DFT results

| formula | system | functional | remark | result |
|---|---|---|---|---|
| dehydrated amorphous SiO<sub>2</sub> with 1.4 free OH groups per nm² and strained, exposed Si atoms | reaction [C2H6N]* + Ru(EtCp)2 → EtCp* + [C2H6N]Ru(EtCp) (Ru(EtCp)2 = bis(ethylcyclopentadienyl)ruthenium) at a full inhibitor layer of (dimethylamino)trimethylsilane (bound by SiMe3(NMe2) → SiC3H9* + C2H6N*; 0.7 per nm²), supercell area of 1.45 nm² | rev-vdW-DF2//r2SCAN+rVV10 | not checked against measurements; one patch of a glass that a learned potential made; the slab has a lower form | E(adsorbed products) − E(separated reactants) 2.12 eV; net reaction energy with reactants and products at infinite separation 2.95 eV |
| chlorinated m-HfO<sub>2</sub>(-111) (2.3 terminal Cl/nm², 6.9 bridging Cl/nm²) | reaction Cl* + Hf(OtBu)4 → OtBu* + HfCl(OtBu)3 (Hf(OtBu)4 = tetrakis(tert-butoxo)hafnium), supercell area of 1.31 nm² | rev-vdW-DF2//r2SCAN+rVV10 | not checked against measurements; includes the strain of a crowded layer | E(adsorbed products) − E(separated reactants) -0.93 eV; net reaction energy with reactants and products at infinite separation -0.35 eV; product desorption energy 0.59 eV |
| uncovered cubic TaN(100) in a distorted form | reaction HfCpCl3 → Hf(C5H5)Cl2* + Cl* (HfCpCl3 = trichloro(cyclopentadienyl)hafnium), supercell area of 1.54 nm² | rev-vdW-DF2//r2SCAN+rVV10 | not checked against measurements; a structure isn't fully relaxed; its electronic state is in doubt; the ideal slab's distortion is peculiar to this cell | ΔE<sub>rxn</sub> (separated reactants → adsorbed products, surface annealed) -2.98 eV |
| clean ruthenium (0001) surface | reaction HfCl4 → HfCl3* + Cl* at a full inhibitor layer of butyltrihydroxysilane (bound by Si(nBu)(OH)3 → SiC4H11O3* + ½ H2; 5.1 per nm²), supercell area of 1.57 nm² | rev-vdW-DF2//r2SCAN+rVV10 | not checked against measurements; the inhibitors move aside, over an unknown barrier | E(adsorbed products) − E(separated reactants) -0.18 eV |
| clean cobalt (0001) surface | reaction MoCl5 → MoCl4* + Cl* at a full inhibitor layer of butanal (bound by butanal → C4H7O* + ½ H2; 6.1 per nm²), less one molecule per cell,, supercell area of 1.47 nm² | optB88-vdW//r2SCAN+rVV10 | not checked against measurements; its electronic state is in doubt; the inhibitors move aside, over an unknown barrier; the reference layer relaxed to a lower form | E(adsorbed products) − E(separated reactants) -1.23 eV |
| bare W(110) | reaction Ta(NtBu)(NMe2)3 → C10H26N4Ta* + H* (by C-H scission; Ta(NtBu)(NMe2)3 = (tert-butylimido)tris(dimethylamido)tantalum) at a full inhibitor layer of aniline (bound by aniline → C6H6N* + ½ H2; 2.7 per nm²), 1.48 nm² cell | r2SCAN+rVV10 | not checked against measurements; a product has no bond to the surface, and might desorb; the inhibitors move aside, over an unknown barrier | E(adsorbed products) − E(separated reactants) -0.32 eV |
| clean copper (111) surface | reaction Hf(MeCp)2Me2 → C14H19Hf* + H* (by C-H scission; Hf(MeCp)2Me2 = dimethylbis(methylcyclopentadienyl)hafnium) at a full inhibitor layer of butanethiol (bound by BuSH → C4H9S* + ½ H2; 6.1 per nm²), less one molecule per cell,, supercell area of 1.48 nm² | rev-vdW-DF2//r2SCAN+rVV10 | not checked against measurements; a product has no bond to the surface, and might desorb | E(adsorbed products) − E(separated reactants) 1.15 eV |
| wurtzite-type CoO(0001) surface with a bridging OH coverage of 5.7 nm⁻² (model of the native oxide of Co) | reaction [C6H5N]H* + MoO2Cl2 → [C6H5N]MoOCl2(OH)* at a full inhibitor layer of aniline (bound by aniline + OH* → C6H6N* + H2O; 3.6 per nm²), supercell area of 1.40 nm² | r2SCAN+rVV10 | not checked against measurements; other bonds change too | E(adsorbed products) − E(separated reactants) -1.43 eV |
| clean (100)-oriented TiN surface | reaction MoO2(acac)2 → C10H13MoO6* + H* (by C-H scission, on the surface's metal atoms; MoO2(acac)2 = bis(acetylacetonato)dioxomolybdenum) at a full inhibitor layer of aniline (bound by aniline → C6H6N* + ½ H2; 4.5 per nm²), less one molecule per cell,, supercell area of 1.78 nm² | r2SCAN+rVV10 | not checked against measurements; other bonds change too | E(adsorbed products) − E(separated reactants) -0.26 eV |
| (110) face of silicon in which every outermost atom carries one hydrogen atom | reaction MoCl5 → MoCl4* + Cl* (opening one of the surface's Si-Si bonds), supercell area of 1.25 nm² | optB88-vdW//r2SCAN+rVV10 | not checked against measurements; other bonds change too | E(adsorbed products) − E(separated reactants) -0.03 eV |
| amorphous MoO<sub>3</sub>, OH coverage 4.1 nm⁻² (native MoOx model) | reaction [C5H4N]H* + HfCl4 → [C5H4N]HfCl3* + HCl at a full inhibitor layer of pyridine (bound by pyridine → C5H4N* + H*; 2.0 per nm²), less one molecule per cell,, supercell area of 1.46 nm² | HSE06-D3(BJ)//r2SCAN+rVV10 | not checked against measurements; a structure isn't fully relaxed; its electronic state is in doubt; one patch of a glass that a learned potential made | net reaction energy with reactants and products at infinite separation 0.71 eV |
| bare Mo(110) | reaction AlCl3 → AlCl3* (between the inhibitors) at a full inhibitor layer of butanethiol (bound by BuSH → C4H9S* + ½ H2; 5.9 per nm²), less one molecule per cell,, 1.54 nm² cell | rev-vdW-DF2//r2SCAN+rVV10 | not checked against measurements | E(adsorbed products) − E(separated reactants) -1.88 eV |
| disordered RuO<sub>2</sub>/Ru(0001) with 3.8 OH nm⁻², a stand-in for ruthenium's native oxide | reaction O-H* + Ru(EtCp)2 → O-Ru(EtCp)* + EtCpH (Ru(EtCp)2 = bis(ethylcyclopentadienyl)ruthenium) at a full inhibitor layer of pyridine (bound by pyridine → pyridine*; 1.9 per nm²), supercell area of 1.57 nm² | r2SCAN+rVV10 | not checked against measurements; one patch of a glass that a learned potential made; the reference layer relaxed to a lower form | E(adsorbed products) − E(separated reactants) 0.12 eV |